First-principles data

r²SCAN run on HfPd7P2 in I4/mmm finished: ε2 at 0.5 eV excluding the intraband (Drude) term = 28, ε2 at 0.75 eV excluding the intraband (Drude) term = 16, ε2 at 1 eV excluding the intraband (Drude) term = 17, ε2 at 1.25 eV excluding the intraband (Drude) term = 14, ε2 at 1.5 eV excluding the intraband (Drude) term = 24, ε2 at 2 eV excluding the intraband (Drude) term = 26
r²SCAN run on SrCaCd2Pb2 in P3m1 finished: electric field gradient Vzz at Sr = 0.53 ×10²¹ V/m², asymmetry parameter of the electric field gradient at Sr = 0.00, magnitude of CQ(Sr) = 3.90 MHz, frequency of the uppermost Sr NQR line = 0.651 MHz, electric field gradient Vzz at Ca = 0.11 ×10²¹ V/m², asymmetry parameter of the electric field gradient at Ca = 0.00
r²SCAN+rVV10 run on (H3O)UO2(HSeO3)(SeO4) in P2_1/c finished: average volume per atom = 12.4 Å³/atom
r²SCAN run on Tm2Fe2Si2C in C2/m finished: stiffness matrix element C46 = -1.1 GPa